Computed values

| Compound | Symmetry | Method | Remark | Electron effective mass [electron masses] |
|---|---|---|---|---|
| monoclinic Mn2LiNa3Br4Cl4 | Pm | HLE16 | doubtful | 4.83 |